- RuRh<sub>4</sub>Ni<sub>5</sub> (P3m1), (0001) biaxial strain, ε = +2.25%: PET-OMat-S (machine-learned potential) cell volume per atom 13.0 A^3/atom
- CaPtAs<sub>2</sub> (Cmcm): DFT-r2SCAN (remark: doubtful: it includes the strain energy of another functional's geometry) formation energy -0.84 eV/atom